At the r2SCAN + dilute-defect thermodynamics level, RhSi [Pnma] (0.2 at.% excess Si) (remark: this method missed its lab check on diffusion in compounds) shows an apparent activation energy for diffusion parallel to c by the Si vacancy mechanism at 300 °C, formation and migration energies combined of 5.32 eV and an effective diffusion activation energy, interstitial Si, c direction, 300 °C, including formation and migration contributions of 1.92 eV.